Calculated properties

beta-carborundum, potassium atom occupying a carbon lattice site (K_C), charge state +3
functional: DFT-HSE06
remark: from a small supercell, whose images affect the defect strongly
diagonal element of the isotropic on-site force-constant matrix of K: 6.2 eV/Å²